Calculated properties

According to r²SCAN+rVV10, Na2TlNbSe4 (Fmm2) has a mean electron effective mass of 1.10 electron masses.
At the r²SCAN level, FeCoIr2 (P4/mmm) shows a resistivity times mean free path along worst axis of 12.1 ×10⁻¹⁶ Ω m².
At the r²SCAN level, Rb2Eu(CO3)2 (R-3m) shows an other spins edge below the valence band top of 3.97 eV and an other spins edge above the conduction band bottom of 0.22 eV.
According to r²SCAN+U, TlNiGaO4 (Imma) has a largest spin moment within a sphere of 1.70 μB and a best other order less best altermagnet of -8.8 meV per magnetic atom.
At the r²SCAN+rVV10 level, C16H11NO2 (P-1) shows an electrons per atom (filled shells, C 2p) of 2.7, a band centre from the valence band top (filled shells, C 2p) of -4.92 eV, an electrons per atom (filled shells, H 1s) of 0.7, a band centre from the valence band top (filled shells, H 1s) of -6.03 eV, an electrons per atom (filled shells, O 2p) of 4.6 and a band centre from the valence band top (filled shells, O 2p) of -3.83 eV.
According to r²SCAN+U, Na4CrSbO6 (C2) has a theoretical least direct gap of 3.01 eV and a theoretical band gap with spin-orbit coupling of 2.97 eV.
According to r²SCAN, Hf2Pd9Sb (P4/mmm) has a quadrupole coupling size (Sb) of 75.6 MHz and a highest NQR line (Sb) of 22.7 MHz.
According to r²SCAN, Mn5Ru6Si (Immm) has a largest spin moment within a sphere of 3.55 μB.
At the r²SCAN level, HfAgZn2 (Cmcm) shows a resistivity times mean free path along worst axis of 16.5 ×10⁻¹⁶ Ω m².
At the HSE level, KMnPuTe3 (P21/m) shows a theoretical least direct gap of 1.86 eV.
According to r²SCAN, L12 Pd3Cu has a volume of 14.1 Å³ per atom.
According to r²SCAN, cubic Rb2KScF6 has a mean Bader charge (Rb) of 0.92 e, a mean Bader charge (K) of 0.88 e, a mean Bader charge (Sc) of 2.22 e and a mean Bader charge (F) of -0.82 e.
At the r²SCAN+rVV10 level, SnTe3 (P4/nmm) shows a nearest neighbours (Sn–Te) of 3.05 Å and a nearest neighbours (Te–Te) of 3.12 Å.
According to r²SCAN, NdTiGe (P4/nmm) has a states at the Fermi level per eV per atom of its element (Nd 5d) of 0.73, a states at the Fermi level per eV per atom of its element (Ti 3d) of 1.10, a states at the Fermi level per eV per atom of its element (Ge 4s) of 0.012 and a states at the Fermi level per eV per atom of its element (Ge 4p) of 0.16.
At the r²SCAN level, HfNbCAs (P-3m1) shows an interband ε2 (0.5 eV) of 53, an interband ε2 (0.75 eV) of 53, an interband ε2 (1 eV) of 41, an interband ε2 (1.25 eV) of 32, an interband ε2 (1.5 eV) of 25 and an interband ε2 (2 eV) of 19.
According to r²SCAN, HfRhPtIn (F-43m) has a volume of 17.2 Å³ per atom.